DFT results

compound, space group, system, theory, remark, substitution energy [eV]
ordered In0.5Ga0.5N, #156, "O on the N site (next to 1 Ga and 3 In), biaxially strained by +1% in the ordered crystal's own (0001) plane, 1 out of 18", DFT-PBEsol, -, -2.11
Cd3SSe2, P-3m1, "Sb substituting for S, 1 in 4", DFT-r2SCAN, -, 2.40
Mg5Hg3, P63/mcm, "Zn substituting for Hg, 1 in 12", DFT-PBE, doubtful, 0.43
Ge5C, #119, "In on the C site, 1 out of 5", PET-MAD-S 1.6 (machine-learned potential), -, -2.62
MgCd4Se3Te2, #8, "Ga on the Cd site (site 4 of 4), 1 out of 12", DFT-PBE, doubtful: it includes the strain energy of another functional's geometry, 0.78
rubidium tetrachloroplatinate(II) (Rb2PtCl4), #123, "Au on the Pt site, 1 out of 4", DFT-r2SCAN, -, 0.71
CrB-type nickel monoboride, -, "Co on the Ni site, 1 out of 12", DFT-PBEsol, -, -0.39
ditantalum silicide (Ta2Si), #72, "Ge on the Si site, -1% (100) epitaxial strain, dopant fraction 1/8", DFT-PBE, doubtful: it includes the strain energy of another functional's geometry, 1.07
InAlP2, P-4m2, "Cd substituting for Al, 1 in 8", PW91, doubtful: it includes the strain energy of another functional's geometry, 1.85
A15 Nb3Pt, -, "Pd on the Pt site, 1 out of 8", DFT-PBEsol, -, 1.02
Bi3SbSe3Te3, #1, "Pb on the Bi site (site 1 of 3), 1 out of 9", optB86b-vdW, doubtful: it includes the strain energy of another functional's geometry, 0.11
Cu2InAlO4, #2, "Hg on the Al site, 1 out of 4", PET-OMat-S (machine-learned potential), -, 6.41